First-principles data

Formula & System & Functional & Remark & log10 of the reverse rate coefficient in s⁻¹ per surface site at 300 °C, for unit coverages of the reacting species \\
\hline
F–H bond scission in adsorbed HF to give adatoms on carbon-precovered Mo(110) (11.6 C atoms/nm²) & A = 1.12 nm² & harmonic transition-state theory on rev-vdW-DF2 & this method missed its lab check on clean surfaces' barriers; the surface itself rearranges; the layer rearranges into a lower form than its reference; the layer has a lower arrangement that the search missed; counts from the reactant's rearranged layer; the search may have missed a lower arrangement of the layer; may include a further rebuilding of the surface & -5.4 \\